MgBe4Se2S3 in P3m1 by HSE06 (remark: or more) => maximum effective mass of holes over all directions with the HSE06 hybrid functional 50 m₀
SrMgSbBr in R-3m by HSE06 (remark: or more) => maximum effective mass of holes over all directions with the HSE06 hybrid functional 50 m₀